H at the Σ7 (321)[-111] symmetric tilt grain boundary in fcc Rh, one solute atom per 0.81 nm² by RPBE (remark: only its sign in r2SCAN was checked against measurements) -> Rice-Wang change in work of separation per solute atom, solute at its most stable site on either fracture surface (negative if embrittling) -0.61 eV
cobalt impurity at the (20-21)[1-210] symmetric tilt boundary in hexagonal close-packed ruthenium, A = 0.72 nm² per solute by r2SCAN (remark: only its sign was checked against measurements; the host has moments that may be an artifact) -> Rice-Wang change in work of separation per solute atom, solute at its most stable site on either fracture surface (negative if embrittling) -0.42 eV, segregation-induced change in ideal work of fracture per unit area, solute at its most stable site on either fracture surface -0.09 J/m2
Σ5 (310)[001] symmetric tilt coincidence-site-lattice boundary in CsCl-type NiAl with P occupying the Ni site, A = 0.78 nm² per solute by RPBE (remark: not checked against measurements) -> Rice-Wang change in work of separation per solute atom, solute at its most stable site on either fracture surface (negative if embrittling) -1.22 eV
interfacial F at coincident Rh(111)/TiN(001), interfacial solute density of one atom per 1.00 nm², 16:11 surface cells in coincidence at 4.3°, TiN side strained by 2.4% and -0.8% by r2SCAN (remark: this method missed its lab check; an idealized interface, with no sites tried inside the TiN; the host has moments that may be an artifact) -> free-surface minus interface segregation energy per solute atom (Rice-Wang, negative = embrittling), with the solute on the TiN fracture surface -2.92 eV, change in interfacial work of separation ΔW_sep per area, solute on the TiN side after fracture -0.47 J/m2
interfacial Pt in the Cu(111)/Si3N4(0001) coincidence interface (beta polymorph of Si3N4), interfacial solute density of one atom per 0.50 nm², 9:1 surface cells in coincidence at 0°, Si3N4 side strained by -0.3% and -0.3% by r2SCAN (remark: this method missed its lab check; an idealized interface, with no sites tried inside the Si3N4; the conductor would break within itself first; the fracture surfaces are metastable) -> Δ(2γ_int) per solute atom in the Rice-Wang model, solute on the Cu fracture surface (negative = embrittling) 0.14 eV, change in work of separation per unit area (solute on the Cu fracture surface) 0.05 J/m2
interstitial F atom at the Σ9 (221)[1-10] symmetric tilt boundary of CsCl-structured RuAl, A = 0.80 nm² per solute by RPBE (remark: not checked against measurements) -> free-surface minus interface segregation energy per solute atom (Rice-Wang, negative = embrittling), with the solute at its as-cleaved surface site -2.34 eV
Si substituting for Al at the Σ5 (310)[001] symmetric tilt grain boundary in θ-CuAl2, A = 0.91 nm² per solute by PBEsol (remark: not checked against measurements) -> Rice-Wang change in work of separation per solute atom, solute at its most stable site on either fracture surface (negative if embrittling) -0.08 eV
Ru at the coincidence interface of Cu(001) with TiN(001), one solute atom per 0.83 nm², matched at 13:9 surface cells, rotated by 33.7°, TiN strained by 1.5% and 1.5% by RPBE (remark: the same calculation in r2SCAN missed its lab check; an idealized interface, with no sites tried inside the TiN) -> Δ(2γ_int) per solute atom in the Rice-Wang model, solute on the Cu fracture surface (negative = embrittling) 1.41 eV
interfacial N at coincident Ir(111)/Ti(0001), solute coverage 1 atom per 1.02 nm², 16:13 coincidence cell, 13.9° rotation, Ti strained 2.7% and 2.7% by r2SCAN (remark: this method missed its lab check; an idealized interface, with no sites tried inside the Ti; the interface's composition is only metastable; a lower structure may exist; the conductor would break within itself first) -> Δ(2γ_int) per solute atom in the Rice-Wang model, solute on the Ti fracture surface (negative = embrittling) -0.99 eV, change in work of separation per unit area (solute on the Ti fracture surface) -0.15 J/m2
As substituting for Si at the (011) twin boundary in C54 TiSi2, one solute atom per 1.13 nm², with a the shortest axis and c the longest by r2SCAN (remark: not checked against measurements) -> Rice-Wang change in work of separation per solute atom, solute at its most stable site on either fracture surface (negative if embrittling) -1.04 eV, segregation-induced change in ideal work of fracture per unit area, solute at its most stable site on either fracture surface -0.15 J/m2, segregation energy at the free surface for the solute in its preferred site on either fracture surface, zero at a substitutional site in bulk TiSi2 (negative = segregates) -1.05 eV
Zn at the Σ9 (221)[1-10] symmetric tilt grain boundary in fcc Cu, one solute atom per 0.77 nm² by PBEsol (remark: only its sign in r2SCAN was checked against measurements) -> Rice-Wang change in work of separation per solute atom, solute at its most stable site on either fracture surface (negative if embrittling) -0.24 eV
Cl at the coincidence interface between Ru(0001) and β-Si3N4(0001), interfacial solute density of one atom per 1.58 nm², 25:3 surface cells in coincidence at 30°, Si3N4 side strained by 2.6% and 2.6% by RPBE (remark: the same calculation in r2SCAN missed its lab check; an idealized interface, with no sites tried inside the Si3N4; includes a transfer of charge that parted faces wouldn't have) -> free-surface minus interface segregation energy per solute atom (Rice-Wang, negative = embrittling), with the solute on the Si3N4 fracture surface -3.16 eV
Cu at the Σ5 (001) twist grain boundary in bcc Mo, one solute atom per 0.99 nm² by r2SCAN (remark: only its sign was checked against measurements) -> free-surface minus interface segregation energy per solute atom (Rice-Wang, negative = embrittling), with the solute at its as-cleaved surface site -0.45 eV, W_sep(segregated) − W_sep(clean), as-cleaved solute position -0.07 J/m2
interstitial B at the coincidence interface of Si-terminated CoSi2(111) with β-Si3N4(0001), interfacial solute density of one atom per 0.49 nm², 4:1 surface cells in coincidence at 0°, Si3N4 side strained by -1.2% and -1.2% by RPBE (remark: the same calculation in r2SCAN missed its lab check; an idealized interface, with no sites tried inside the Si3N4; the fracture surfaces are metastable; includes a transfer of charge that parted faces wouldn't have) -> free-surface minus interface segregation energy per solute atom (Rice-Wang, negative = embrittling), with the solute on the Si3N4 fracture surface -2.16 eV
silicon solute at the Σ11[1-10](113) symmetrical tilt grain boundary in face-centered cubic iridium, A = 0.86 nm² per solute by r2SCAN (remark: only its sign was checked against measurements) -> Rice-Wang change in work of separation per solute atom, solute at its most stable site on either fracture surface (negative if embrittling) -1.35 eV, segregation-induced change in ideal work of fracture per unit area, solute at its most stable site on either fracture surface -0.25 J/m2
Cu at the coincidence-site interface formed by Ru(0001) and wurtzite-type AlN(000-1) with N termination, interfacial solute density of one atom per 0.76 nm², 4:3 surface cells in coincidence at 30°, AlN side strained by 0.5% and 0.5% by r2SCAN (remark: this method missed its lab check; an idealized interface, with no sites tried inside the AlN) -> Δ(2γ_int) per solute atom in the Rice-Wang model, solute on the Ru fracture surface (negative = embrittling) -0.30 eV, change in work of separation per unit area (solute on the Ru fracture surface) -0.06 J/m2
P at the coincidence interface of Mo(110) with Ti-terminated TiN(111), one solute atom per 0.98 nm², matched at 14:13 surface cells, rotated by 0.8°, TiN strained by 0.2% and -2.7% by RPBE (remark: the same calculation in r2SCAN missed its lab check; an idealized interface, with no sites tried inside the TiN) -> Δ(2γ_int) per solute atom in the Rice-Wang model, solute on the Mo fracture surface (negative = embrittling) -1.56 eV
interstitial C at the coincidence interface of Si-terminated CoSi2(111) with two sheets of graphene, 1 solute per 1.10 nm², 3:7 surface-cell coincidence, twist 10.9°, graphene strain 0.1% and 0.1% by RPBE+D4 (remark: the same calculation in r2SCAN missed its lab check; an idealized interface, with no sites tried inside the graphene) -> free-surface minus interface segregation energy per solute atom (Rice-Wang, negative = embrittling), with the solute on the CoSi2 fracture surface 0.06 eV
interstitial O segregated to the (103)[010] STGB of C11b-structured WSi2, A = 1.00 nm² per solute by RPBE (remark: not checked against measurements) -> Rice-Wang change in work of separation per solute atom, solute at its most stable site on either fracture surface (negative if embrittling) -3.32 eV
Cl_Si substitutional defect at the coincidence-site interface of B20-type CoSi(001) and N-terminated TiN(111), interfacial solute density of one atom per 1.15 nm², 6:15 surface cells in coincidence at 0°, TiN side strained by 1.5% and -2.4% by RPBE (remark: the same calculation in r2SCAN missed its lab check; an idealized interface, with no sites tried inside the TiN; the host has moments that may be an artifact; the interface was relaxed in a higher electronic state) -> free-surface minus interface segregation energy per solute atom (Rice-Wang, negative = embrittling), with the solute on the CoSi fracture surface -2.89 eV
Cl substituting for Mo at the coincidence interface of tetragonal MoSi2(110) with β-Si3N4(0001), interfacial solute density of one atom per 0.53 nm², 3:1 surface cells in coincidence at 29.9°, Si3N4 side strained by 3.1% and 2.8% by PBEsol (remark: the same calculation in r2SCAN missed its lab check; an idealized interface, with no sites tried inside the Si3N4; the fracture surfaces are metastable) -> free-surface minus interface segregation energy per solute atom (Rice-Wang, negative = embrittling), with the solute on the MoSi2 fracture surface -1.23 eV
Cl substituting for Ti at the coincidence interface of C54 TiSi2(001) with Si-terminated 3C-SiC(111), one solute atom per 0.59 nm², matched at 3:7 surface cells, rotated by 10.7°, SiC strained by 1.6% and 1%, with a the shortest axis and c the longest by PBEsol (remark: the same calculation in r2SCAN missed its lab check; an idealized interface, with no sites tried inside the SiC; the two sides sheared, so it depends on the coverage; includes a transfer of charge that parted faces wouldn't have) -> free-surface minus interface segregation energy per solute atom (Rice-Wang, negative = embrittling), with the solute on the SiC fracture surface -3.90 eV
O at the Ru(0001)/TiN(111) coincidence interface with Ti-terminated TiN, interfacial solute density of one atom per 1.01 nm², 16:13 surface cells in coincidence at 13.9°, TiN side strained by 0.3% and 0.3% by RPBE (remark: the same calculation in r2SCAN missed its lab check; an idealized interface, with no sites tried inside the TiN; the conductor would break within itself first) -> Δ(2γ_int) per solute atom in the Rice-Wang model, solute on the Ru fracture surface (negative = embrittling) -0.83 eV
W at the metal/ceramic-type coincidence boundary joining Rh(111) to the Si-terminated (111) face of 3C-SiC, interfacial solute density of one atom per 0.75 nm², 4:3 surface cells in coincidence at 30°, SiC side strained by 0.7% and 0.7% by r2SCAN (remark: this method missed its lab check; an idealized interface, with no sites tried inside the SiC; the conductor would break within itself first; includes a transfer of charge that parted faces wouldn't have) -> free-surface minus interface segregation energy per solute atom (Rice-Wang, negative = embrittling), with the solute on the SiC fracture surface 3.50 eV, change in interfacial work of separation ΔW_sep per area, solute on the SiC side after fracture 0.75 J/m2
S_Ti at the coherent C54-TiSi2(001)/O-terminated SiO2(0001) (α-quartz) interface, one solute in every 0.59 nm², 1:1 surface cells coincident, 0.1° twist, SiO2 lattice strained by -2.9% and -3.4%, axes ordered from a (shortest) to c (longest) by PBEsol (remark: the same calculation in r2SCAN missed its lab check; an idealized interface, with no sites tried inside the SiO2; a lower, rearranged form isn't counted; the fracture surfaces are metastable; the conductor would break within itself first; the bare oxygen-rich face may have a lower form) -> free-surface minus interface segregation energy per solute atom (Rice-Wang, negative = embrittling), with the solute on the TiSi2 fracture surface -3.94 eV
Σ5 (310)[001] symmetric tilt coincidence-site-lattice boundary in CsCl-type RhAl with Co occupying the Rh site, A = 0.84 nm² per solute by PBEsol (remark: not checked against measurements) -> Rice-Wang change in work of separation per solute atom, solute at its most stable site on either fracture surface (negative if embrittling) 0.02 eV
B at the coincidence interface of Mo(110) with O-terminated α-quartz SiO2(0001), one solute atom per 1.19 nm², matched at 17:6 surface cells, rotated by 4.7°, SiO2 strained by -0.9% and -4.3% by RPBE (remark: the same calculation in r2SCAN missed its lab check; an idealized interface, with no sites tried inside the SiO2; the partner has distorted; the conductor would break within itself first; the fracture surfaces are metastable; the bare oxygen-rich face may have a lower form) -> Δ(2γ_int) per solute atom in the Rice-Wang model, solute on the Mo fracture surface (negative = embrittling) -0.73 eV
C in place of Si at the coincidence phase boundary where Si-terminated CoSi2(111) meets Si-terminated 3C-SiC(111), interfacial solute density of one atom per 1.10 nm², 9:13 surface cells in coincidence at 13.9°, SiC side strained by 1.5% and 1.5% by RPBE (remark: the same calculation in r2SCAN missed its lab check; an idealized interface, with no sites tried inside the SiC; includes a transfer of charge that parted faces wouldn't have) -> free-surface minus interface segregation energy per solute atom (Rice-Wang, negative = embrittling), with the solute on the SiC fracture surface 0.36 eV
Ta at the coincidence interface of Cu(111) with Ta-terminated WC-type TaN(0001), interfacial solute density of one atom per 0.66 nm², 4:3 surface cells in coincidence at 30°, TaN side strained by -0.6% and -0.6% by r2SCAN (remark: this method missed its lab check; an idealized interface, with no sites tried inside the TaN; the host has moments that may be an artifact; the conductor would break within itself first) -> free-surface minus interface segregation energy per solute atom (Rice-Wang, negative = embrittling), with the solute on the TaN fracture surface 0.75 eV, change in interfacial work of separation ΔW_sep per area, solute on the TaN side after fracture 0.18 J/m2
interstitial O at the coincidence interface of C54 TiSi2(001) with Ta-terminated WC-type TaN(0001), one solute in every 1.38 nm², 7:19 surface cells coincident, 4.2° twist, TaN lattice strained by -1.2% and -1.8%, axes ordered from a (shortest) to c (longest) by PBEsol (remark: the same calculation in r2SCAN missed its lab check; an idealized interface, with no sites tried inside the TaN; the conductor would break within itself first) -> free-surface minus interface segregation energy per solute atom (Rice-Wang, negative = embrittling), with the solute on the TaN fracture surface -2.23 eV
Cl at the coincidence interface of Rh(111) with N-terminated WC-type TaN(0001), one solute atom per 1.00 nm², matched at 16:13 surface cells, rotated by 13.9°, TaN strained by 1.5% and 1.5% by RPBE (remark: the same calculation in r2SCAN missed its lab check; an idealized interface, with no sites tried inside the TaN; the fracture surfaces are metastable) -> Δ(2γ_int) per solute atom in the Rice-Wang model, solute on the Rh fracture surface (negative = embrittling) -3.13 eV
interstitial hydrogen at the coincidence interface joining Si-terminated CoSi2(111) and Ta-terminated WC-type TaN(0001), interfacial solute density of one atom per 0.86 nm², 7:12 surface cells in coincidence at 10.9°, TaN side strained by -2.2% and -2.2% by RPBE (remark: the same calculation in r2SCAN missed its lab check; an idealized interface, with no sites tried inside the TaN; the conductor would break within itself first) -> free-surface minus interface segregation energy per solute atom (Rice-Wang, negative = embrittling), with the solute on the CoSi2 fracture surface -0.09 eV